Calculated properties

cubic Mg3Al2Si3O12 in Ia-3d, substitutional lithium on the magnesium site (LiMg) | r2SCAN with HSE06 band edges (remark: further charges may be stable) | number of unpaired electrons per defect of charge 0: 1 | number of unpaired electrons per defect of charge -1: 0.00
zinc-blende InSb in F-43m, In on Sb's site | r2SCAN+rVV10 with HSE06 band edges (remark: further charges may be stable) | number of unpaired electrons per defect of charge 0: 0.00 | number of unpaired electrons per defect of charge -1: 1